{"compound": "Nd2Ni2Ga", "space_group": "Immm", "method": "HSE06", "D(E) averaged from about 0.2 eV below to about 0.2 eV above E_F [states/eV per atom]": 0.545, "spin polarization ratio near the Fermi energy [%]": 7.73, "max. atomic spin moment m_s [Bohr magnetons]": 3.073}
{"compound": "Hf3Sn", "space_group": "P63/mmc", "method": "PBEsol", "D(E) averaged from about 0.2 eV below to about 0.2 eV above E_F [states/eV per atom]": 0.736}
{"compound": "Rh3Ag2Sb", "space_group": "P-3m1", "system": "+2.4% (0001) biaxial strain, out-of-plane dimension fixed", "method": "optB86b-vdW", "D(E) averaged from about 0.2 eV below to about 0.2 eV above E_F [states/eV per atom]": 0.973}
{"compound": "Y2HfTi3Ir4", "space_group": "C222", "system": "uniaxial strain ε = +1.6% along [100]", "method": "OFR2", "D(E) averaged from about 0.2 eV below to about 0.2 eV above E_F [states/eV per atom]": 0.979, "E(ε) − E(0) [meV/atom]": 1.882, "uniaxial stress (tension positive) [GPa]": 2.137}
{"compound": "Li4NiZn3", "space_group": "P4/mmm", "method": "r²SCAN+rVV10", "D(E) averaged from about 0.2 eV below to about 0.2 eV above E_F [states/eV per atom]": 0.373}
{"compound": "AuCoPd2As2", "space_group": "P-4m2", "method": "TM", "D(E) averaged from about 0.2 eV below to about 0.2 eV above E_F [states/eV per atom]": 0.528, "spin polarization ratio near the Fermi energy [%]": 21.02, "max. atomic spin moment m_s [Bohr magnetons]": 1.389}
{"compound": "Cs2IrClBr5", "space_group": "I4mm", "method": "AM05", "D(E) averaged from about 0.2 eV below to about 0.2 eV above E_F [states/eV per atom]": 0.802, "spin polarization ratio near the Fermi energy [%]": -66.94, "max. atomic spin moment m_s [Bohr magnetons]": 0.615}
{"compound": "TiNbRu3Al", "space_group": "Amm2", "method": "HSE12s", "D(E) averaged from about 0.2 eV below to about 0.2 eV above E_F [states/eV per atom]": 0.119}
{"compound": "Cu2SnSiP4", "space_group": "I-4", "method": "r²SCAN+D3(BJ)", "D(E) averaged from about 0.2 eV below to about 0.2 eV above E_F [states/eV per atom]": 0.474}
{"compound": "MgSc3Ru2", "space_group": "P4/mmm", "method": "HISS+SOC", "D(E) averaged from about 0.2 eV below to about 0.2 eV above E_F [states/eV per atom]": 0.583}
{"compound": "Ti3Ru4Cu", "space_group": "Pmmm", "system": "cell parameters taken from Ti3Ru4Al", "method": "HSE06", "D(E) averaged from about 0.2 eV below to about 0.2 eV above E_F [states/eV per atom]": 0.479}
{"compound": "Y4RuAg3", "space_group": "P4/mmm", "method": "WC", "D(E) averaged from about 0.2 eV below to about 0.2 eV above E_F [states/eV per atom]": 0.757}
{"compound": "Ir3Ga2Al", "space_group": "P4/mmm", "system": "+1.5% (001) biaxial strain, out-of-plane dimension fixed", "method": "SCAN", "remark": "doubtful: the average over energy may be far from the value at the Fermi level itself, and can even change the other way", "D(E) averaged from about 0.2 eV below to about 0.2 eV above E_F [states/eV per atom]": 0.433}
{"compound": "MgSn2", "space_group": "C2/c", "system": "on the lattice of MgIn2", "method": "r²SCAN", "D(E) averaged from about 0.2 eV below to about 0.2 eV above E_F [states/eV per atom]": 0.441, "Drude ħω_p (rms average over x, y and z) [eV]": 7.063, "orientationally averaged ρλ figure of merit [10⁻¹⁶ Ω m²]": 10.29}
{"compound": "NbCd3", "space_group": "Pm-3m", "method": "optPBE-vdW", "D(E) averaged from about 0.2 eV below to about 0.2 eV above E_F [states/eV per atom]": 0.472, "avg. Fermi velocity v_F [10⁵ m/s]": 4.396}
{"compound": "CuRh2Zn", "space_group": "I-4m2", "method": "PBEsol", "D(E) averaged from about 0.2 eV below to about 0.2 eV above E_F [states/eV per atom]": 1.230, "avg. Fermi velocity v_F [10⁵ m/s]": 1.929, "spin polarization ratio near the Fermi energy [%]": -4.30, "Voigt–Reuss–Hill shear modulus [GPa]": 64.94, "Hill-averaged Young's modulus [GPa]": 176.5, "elastic stiffness coefficient c11 [GPa]": 252.8}
{"compound": "Ti3MgC", "space_group": "Pm-3m", "method": "optB88-vdW", "D(E) averaged from about 0.2 eV below to about 0.2 eV above E_F [states/eV per atom]": 0.613}
{"compound": "SrAgIn2Ge", "space_group": "I4mm", "method": "MS2", "D(E) averaged from about 0.2 eV below to about 0.2 eV above E_F [states/eV per atom]": 0.250}
{"compound": "ScPdSi", "space_group": "P6_3/mmc", "method": "N12", "remark": "doubtful", "D(E) averaged from about 0.2 eV below to about 0.2 eV above E_F [states/eV per atom]": 0.510}
{"compound": "delta-Al3Ni2", "space_group": "P-3m1", "method": "TM", "D(E) averaged from about 0.2 eV below to about 0.2 eV above E_F [states/eV per atom]": 0.263}
{"compound": "In2Ga2As3Sb", "space_group": "R3m", "method": "LDA", "D(E) averaged from about 0.2 eV below to about 0.2 eV above E_F [states/eV per atom]": 0.038}
{"compound": "CoGe2", "space_group": "I4/mcm", "method": "PBEsol", "D(E) averaged from about 0.2 eV below to about 0.2 eV above E_F [states/eV per atom]": 0.423, "Drude ħω_p (rms average over x, y and z) [eV]": 4.815, "free-carrier plasma energy in the ab plane [eV]": 5.174, "bare c-axis plasma frequency ω_p,c [eV]": 4.002, "orientationally averaged ρλ figure of merit [10⁻¹⁶ Ω m²]": 12.47, "resistivity–mean free path product in the basal plane [10⁻¹⁶ Ω m²]": 11.14}
{"compound": "WPtAg", "space_group": "P4/nmm", "system": "-2.4% (001) biaxial strain", "method": "HSE06", "D(E) averaged from about 0.2 eV below to about 0.2 eV above E_F [states/eV per atom]": 0.393, "E(ε) − E(0) [meV/atom]": 21.52, "mean in-plane stress (negative in compression) [GPa]": -8.731}
{"compound": "Nb3Ni", "space_group": "Pm-3n", "system": "cell parameters taken from Nb3Pt", "method": "r²SCAN", "D(E) averaged from about 0.2 eV below to about 0.2 eV above E_F [states/eV per atom]": 1.091, "max. atomic spin moment m_s [Bohr magnetons]": 0.000}
{"compound": "Ge2Sn", "space_group": "Imm2", "method": "PBEsol", "D(E) averaged from about 0.2 eV below to about 0.2 eV above E_F [states/eV per atom]": 0.053}
{"compound": "WRu3Cu2", "space_group": "P4/mmm", "system": "cell parameters taken from WPt3Cu2", "method": "PBEsol", "D(E) averaged from about 0.2 eV below to about 0.2 eV above E_F [states/eV per atom]": 1.428, "Drude ħω_p (rms average over x, y and z) [eV]": 5.728, "free-carrier plasma energy in the ab plane [eV]": 6.459, "bare c-axis plasma frequency ω_p,c [eV]": 3.870, "orientationally averaged ρλ figure of merit [10⁻¹⁶ Ω m²]": 5.761, "resistivity–mean free path product in the basal plane [10⁻¹⁶ Ω m²]": 4.622}
{"compound": "L12 Pt3Ag", "space_group": "Pm-3m", "method": "r²SCAN", "remark": "doubtful", "D(E) averaged from about 0.2 eV below to about 0.2 eV above E_F [states/eV per atom]": 0.884}
{"compound": "W2CSi", "space_group": "Pmc2_1", "system": "cell parameters taken from Ti2CSi", "method": "r²SCAN", "D(E) averaged from about 0.2 eV below to about 0.2 eV above E_F [states/eV per atom]": 0.460}
{"compound": "SnSTe", "space_group": "P3m1", "method": "rVV10+SOC", "D(E) averaged from about 0.2 eV below to about 0.2 eV above E_F [states/eV per atom]": 0.428}
{"compound": "TiPd7", "space_group": "Fm-3m", "method": "AM05", "D(E) averaged from about 0.2 eV below to about 0.2 eV above E_F [states/eV per atom]": 1.134}
{"compound": "Zr4GaSnC2", "space_group": "P-6m2", "method": "HSE06", "D(E) averaged from about 0.2 eV below to about 0.2 eV above E_F [states/eV per atom]": 0.254, "Voigt–Reuss–Hill shear modulus [GPa]": 102.2, "Hill-averaged Young's modulus [GPa]": 246.9, "elastic stiffness coefficient c11 [GPa]": 284.8, "elastic stiffness coefficient c12 [GPa]": 71.96, "elastic stiffness coefficient c13 [GPa]": 73.22}
{"compound": "FeCo5", "space_group": "P-62m", "method": "optB88-vdW", "D(E) averaged from about 0.2 eV below to about 0.2 eV above E_F [states/eV per atom]": 1.119, "spin polarization ratio near the Fermi energy [%]": -44.93, "max. atomic spin moment m_s [Bohr magnetons]": 2.337}